Simulation summary

atomic O adsorbed on Mo(321) by RPBE//rev-vdW-DF2 (remark: the same calculation in rev-vdW-DF2 missed its lab check) -> formation energy ΔE_f with respect to gaseous H2O and H2 -1.43 eV
interstitial Cl in amorphous InGaZnO4, at a site where it rests at charge -1 as a chloride ion, with Cl bonded to In at 2.64 Å, Zn at 2.64 Å, Fermi level at the conduction band minimum, against ½Cl2 by HISS (remark: a learned potential made the glass; not checked against measurements; one site in one model) -> E_f (q = -1) -2.02 eV
Ru(CH3CH)Cp(CO)2 adsorbed on Ru(10-15) by RPBE//rev-vdW-DF2 (remark: the same calculation in rev-vdW-DF2 missed its lab check; some starts fell apart, so it may be short-lived) -> ΔE_f [Ru(s), CH4(g), H2O(g), H2(g) reference] 11.52 eV